Computed values

Sr3Co2O4Cl2 [I4/mmm], (101) surface plane, slab thickness = 7.6 Å
functional: DFT (r2SCAN)
mean distance to the nearest neighbour: 2.282 Å
distance between the film's outermost nuclei: 7.425 Å
shortest distance between two atoms: 1.914 Å